{"compound": "tetragonal Au1 Pt5 V4", "space_group": "P4/mmm", "system": "(110) surface plane, 7.6 Å film", "method": "WC", "remark": "doubtful: it includes the strain energy of another functional's geometry", "specific surface energy [J/m^2]": 2.9}
{"compound": "triclinic Cu3 Ni1 O14 V4", "space_group": "P1", "method": "r2SCAN meta-GGA", "volume per atom [Å³ per atom]": 13}
{"compound": "tetragonal Nb2 Ru3 Ti1", "space_group": "P4/mmm", "system": "(101) surface plane, 11.6 Å film", "method": "r2SCAN meta-GGA", "specific surface energy [J/m^2]": 2.6}
{"compound": "tetragonal Ag4 La5 Sn1", "space_group": "P4/mmm", "method": "vdW-DF3-opt1", "density of states within about 0.2 eV of the Fermi energy [states/eV per atom]": 1.071}
{"compound": "NiWO4", "space_group": "P21/c", "method": "PBEsol+DMFT", "maximum long-time d-shell magnetic moment in the paramagnetic phase [μB]": 1.829, "largest unscreened (instantaneous) d-shell local moment [μB]": 1.881}
{"compound": "tetragonal Ba1 O1 Sb2 Sr3", "space_group": "I4mm", "system": "(100) surface plane, 7.4 Å film", "method": "DFT (PBEsol)", "work function Φ [eV]": 3.0}
{"compound": "hexagonal Al1 C2 Mn4 Sn1", "space_group": "P-6m2", "system": "(11-20) surface plane, 5.9 Å film", "method": "r2SCAN meta-GGA", "remark": "not the ground state; doubtful", "specific surface energy [J/m^2]": 1.5}
{"compound": "triclinic Hf3 S2 Se8 Ta2", "space_group": "P1", "system": "I substitutional on Se (site 1 of 8), 1 in 16", "method": "r2SCAN+D3(BJ)", "density of states within about 0.4 eV of the Fermi energy [states/eV per atom]": 0.226}
{"compound": "tetragonal Au1 Br7 Cs2", "space_group": "I4/mmm", "system": "neutral Au self-interstitial, 30-atom cell", "method": "TASK", "calculated occupied-unoccupied gap [eV]": 0.000}
{"compound": "hexagonal Al3 Hf2 Ni1", "space_group": "P63/mmc", "system": "neutral Ni vacancy, 36-atom cell", "method": "r2SCAN meta-GGA", "density of states within about 0.4 eV of the Fermi energy [states/eV per atom]": 0.786}
{"compound": "tetragonal Sc4 Si1 Te3", "space_group": "I4/mmm", "system": "Ni substitutional on Si, 1 in 4", "method": "BEEF-vdW", "density of states within about 0.4 eV of the Fermi energy [states/eV per atom]": 0.480}
{"compound": "monoclinic Ag1 Br4 Cl1 Pb2", "space_group": "C2/m", "system": "Bi substitutional on Pb, 1 in 6", "method": "r2SCAN meta-GGA", "net spin magnetic moment per cell [μB]": 1, "largest single-site spin moment (m_max) [μB]": 0.439}